Computed values

r2SCAN predicts that an Ag_Ga center in zinc-blende gallium phosphide (F-43m) (total magnetic moment 3 μB for q = +1 and 2 μB for q = 0) (remark: the spin is unsure; one charge would lose its carrier to a band; this method missed its lab check) has a (+1/0) level relative to the valence band maximum of -0.09 eV and a (+1/0) level's depth below the conduction band minimum of 1.94 eV.